[r²SCAN] Ba1 O5 Y2 Zn1 (space group Pnma): formation energy from the elements = -3.16 eV per atom
[PBE] Au2HfAl (space group Fm-3m): formation energy from the elements = -0.50 eV per atom
[r2SCANh] K2Mn(SO4)2·2H2O (space group P-1): formation energy from the elements = -1.67 eV per atom; vs measured: K2Mn(SO4)2(H2O)2 (phase not stated): formation enthalpy -743.7 kcal/mol, or -1.697 eV/atom (298 K)
[PBE+D3] almandine (Fe3Al2Si3O12) (remark: D3 may have made this false): formation energy from the elements = -2.29 eV per atom; vs measured: formation enthalpy -5261.3 kJ/mol (almandine, 298 K)